r2SCAN+rVV10 run on free-standing (110) film of 10 cation layers cut from zinc blende (F-43m) GaN, indexed with a = 4.5 Å, b = 4.5 Å, c = 4.5 Å, no adsorbates (remark: not checked against measurements) finished: avg. cation Bader charge, cation layer no. 1 from surface, avg. of both faces = 1.52 e, avg. cation Bader charge, cation layer no. 2 from surface, avg. of both faces = 1.60 e, avg. cation Bader charge, cation layer no. 3 from surface, avg. of both faces = 1.60 e, avg. cation Bader charge, cation layer no. 4 from surface, avg. of both faces = 1.61 e, avg. cation Bader charge, cation layer no. 5 from surface, avg. of both faces = 1.61 e
r2SCAN+rVV10 run on a-SiO2 with 4.1 surface OH sites per nm², etch step (*O)2SiCl2 + HCl(g) → (*O)SiCl3 + *OH (HCl breaking the Si-O back bond; once the site has reacted with 1 HCl), Si site with initial bond lengths Si-O 1.60, 1.61 Å and Si-Cl 2.03, 2.04 Å, breaking the 1.61 Å bond, 1.45 nm² cell (remark: one patch of a glass that a learned potential made; one site of one small amorphous model; the surface is metastable, as it has a lower form; charges from the smooth valence density) finished: q_Bader(TS) summed over the atoms from the gas = -0.03 e, q_Bader summed over the atoms from the gas (adsorbed product state) = -0.05 e